First-principles data

## Cd2Hg2Te3S (P1), -3% strain along the [001] axis, no transverse cell relaxation
r2SCAN+D3(BJ) results
computed E_gap: 0.33 eV